[GGA-PBEsol] tetragonal CaZn2Ge2 [P4/nmm], (100) face, 4.2-Å-thick slab: avg. NN distance r_NN = 2.628 Å, distance between the top and bottom atomic planes of the slab = 2.500 Å, shortest interatomic contact = 2.505 Å
[PBE+D3(BJ)] monoclinic TaMoSe4 [Cm], freestanding sheet, 1L: avg. NN distance r_NN = 2.559 Å, thickness between the outermost atoms = 3.363 Å, unit-cell edge length a = 3.367 Å, b-axis length = 5.841 Å
[r2SCAN meta-GGA] monoclinic RbAuI3 [C2/m], (100) face, 11.7-Å-thick slab: avg. NN distance r_NN = 2.851 Å, distance between the top and bottom atomic planes of the slab = 11.45 Å, shortest interatomic contact = 2.591 Å
[GGA-PBEsol] orthorhombic NbPt2 [Immm], (010) face, 5.9-Å-thick slab: avg. NN distance r_NN = 2.741 Å, distance between the top and bottom atomic planes of the slab = 3.870 Å, shortest interatomic contact = 2.704 Å